DFT results

Calculations on an O-for-As substitution paired with an Al vacancy in aluminium arsenide (charge state -2) with DFT (r2SCAN) (remark: such values missed their lab check, which had only other elements; one k-point can split like atoms by about 0.3 eV) yield an Al 2p binding-energy shift from the defect-free crystal in the initial-state approximation (average of 3 atoms 2.6 Å from the defect center) of 0.33 eV and an Al 2p binding-energy shift from the defect-free crystal in the initial-state approximation (average of 5 atoms 4.2 Å from the defect center) of -0.81 eV.
With DFT (r2SCAN), we obtain for an O-for-N substitution paired with a Sc-for-Al substitution in aluminium nitride (charge state -1) (remark: such values missed their lab check, which had only other elements) an Al 2p binding-energy shift from the defect-free crystal in the initial-state approximation (average of 2 atoms 2.2 Å from the defect center) of -0.18 eV, an Al 2p XPS binding energy shift from the pristine host (initial-state approximation, one atom 2.4 Å away from the defect center) of -1.18 eV, an Al 2p XPS binding energy shift from the pristine host (initial-state approximation, one atom 2.5 Å away from the defect center) of -0.47 eV and an Al 2p binding-energy shift from the defect-free crystal in the initial-state approximation (average of 2 atoms 3.7 Å from the defect center) of -0.47 eV.